Simulation summary

Formula & Space group & System & Method & Root-mean-square displacement of Te along one axis at 298 K by r2SCAN [Å] \\
\hline
monoclinic WTeO$_6$ & P2$_1$/c & element: Te & r2SCAN, harmonic & 0.051 \\
hexagonal Ta$_3$AsTe$_3$ & P6$_3$/m & element: Te & r2SCAN, harmonic & 0.076 \\